Simulation summary

Within r2SCAN, O-terminated diamond(001) with a TiGe2 overlayer is found to have an interface energy E_int of -2.99 J/m^2.
Within r2SCAN, GaN(000-1) with an OsO2 overlayer is found to have an interface energy E_int of -1.04 J/m^2.
Within r2SCAN, FeB4 on Si(001) is found to have an interface energy E_int of 1.48 J/m^2.
Si(110) with a Hf2Si overlayer, with Sc segregation was studied in r2SCAN, where its interface energy E_int equals 0.55 J/m^2.
Within r2SCAN, ErS on ZnO(10-10) is found to have an interface energy E_int of -2.91 J/m^2.
La5Si3 on Si(001), with segregated Se was studied in r2SCAN, where its interface energy E_int equals -0.57 J/m^2.
Within r2SCAN, Si(111) with an Y5Si3 overlayer, with Cl segregation is found to have an interface energy E_int of -0.50 J/m^2.
Within r2SCAN, Cu on AlGaN2(0001) is found to have an interface energy E_int of 1.70 J/m^2.
CdTe(001) with a TaSi2 overlayer was studied in r2SCAN, where its interface energy E_int equals 1.58 J/m^2.
Within r2SCAN, LaPd5 on ZnS(001) is found to have an interface energy E_int of -0.54 J/m^2.
SiGe(001) with a VIr overlayer was studied in r2SCAN, where its interface energy E_int equals 0.61 J/m^2.
AlAs(110) with a Mo5Si3 overlayer was studied in r2SCAN, where its interface energy E_int equals 1.75 J/m^2.
Within r2SCAN, Ge(001) with a Ni5Ga3 overlayer is found to have an interface energy E_int of 0.96 J/m^2.
Ge(111) with an Y2C overlayer was studied in r2SCAN, where its interface energy E_int equals -0.41 J/m^2.
4H-SiC(0001) with a Zr3In overlayer was studied in r2SCAN, where its interface energy E_int equals 0.29 J/m^2.
Sr on In2AsP(110) was studied in r2SCAN, where its interface energy E_int equals -2.68 J/m^2.
Within r2SCAN, MoIr on AlGaN2(0001) is found to have an interface energy E_int of 2.21 J/m^2.
Within r2SCAN, SiGe(001) with a VNi3 overlayer is found to have an interface energy E_int of 0.43 J/m^2.
Si(001) with a NiSi overlayer, with Sb segregation was studied in r2SCAN, where its interface energy E_int equals 1.39 J/m^2.
BP(001) with a Ca2N overlayer was studied in r2SCAN, where its interface energy E_int equals 0.13 J/m^2.
Within r2SCAN, MoRh3 on 4H-SiC(0001) is found to have an interface energy E_int of 0.22 J/m^2.
ZrSi on GaSb(001) was studied in r2SCAN, where its interface energy E_int equals 0.97 J/m^2.
Si(001) with a TiSi2 overlayer, with Hf segregation was studied in r2SCAN, where its interface energy E_int equals 1.22 J/m^2.
GaP(001) with a W2B overlayer was studied in r2SCAN, where its interface energy E_int equals 1.23 J/m^2.
Within r2SCAN, N-terminated diamond(001) with a Ni2Ge overlayer is found to have an interface energy E_int of 3.39 J/m^2.
GaN(000-1) with a PdTe2 overlayer was studied in r2SCAN, where its interface energy E_int equals 1.27 J/m^2.
Within r2SCAN, α-Ga2O3(0001) with a CuZn overlayer is found to have an interface energy E_int of 1.14 J/m^2.
Within r2SCAN, ZnO(0001) with a CoPt3 overlayer is found to have an interface energy E_int of 1.51 J/m^2.
Within r2SCAN, CoSi2 on Si(001), with segregated Ti is found to have an interface energy E_int of 0.86 J/m^2.
Within r2SCAN, AlN(0001) with a PtTe2 overlayer is found to have an interface energy E_int of 1.96 J/m^2.
InGaP2(001) with a Na overlayer was studied in r2SCAN, where its interface energy E_int equals -0.47 J/m^2.
Si(001) with a GdSi overlayer, with Ge segregation was studied in r2SCAN, where its interface energy E_int equals 0.77 J/m^2.